DFT results

- AlSb in F-43m, Na on Al's site: DD-RSH-CAM (remark: this charge state isn't settled) distance from the Na atom to its nearest neighbour, Sb (charge +1) 2.98 Å, displacement of the Na atom from the lattice site (charge +1) 1.05 Å